Calculated properties

A sodium atom occupying an aluminum lattice site in ordered In₀.₂₅Al₀.₇₅As in P4̄3m (an ordered alloy) was studied in r2SCAN with HSE06 band edges, where its maximum stable charge state, q_max equals 0.00 e and its lowest charge state that is stable equals -2 e. Within r2SCAN, a V_O–2F complex near the HfO₂/GaN(0001) interface (0.8 Å into the amorphous HfO2 from interface 1, the Ga face, (0001), of GaN against HfO2) (remark: one site in one model; includes a wider rearrangement of the stack; not checked against measurements) is found to have a binding energy (positive if bound) relative to 2 separate atoms of interstitial F 4.2 Å into the amorphous HfO2 (Fermi level at the CBM of GaN) of 1.22 eV.